DFT results

When WFe2Al [Fm-3m] is calculated with r2SCAN (remark: not the ground state), the volume is 12 Å³ per atom.
We ran rigid-ion Morse (force field) on ordered Sn0.25Si0.75O2 [C2] ([010] axis strained uniaxially by -1.5%) and found that its volume is 15 Å³ per atom.
We ran LDA on BaSiCO [P3m1] (using the EuSiCO cell parameters) and found that its density of states within about 0.2 eV of the Fermi level is 0.915 states/eV per atom.
When ordered In1.5Al0.5O3 [R3] (biaxially strained by -1.2% in the (0001) plane) is calculated with PBE, the energy relative to the unstrained cell is 4.083 meV/atom and the mean in-plane stress, positive in tension is -4.356 GPa.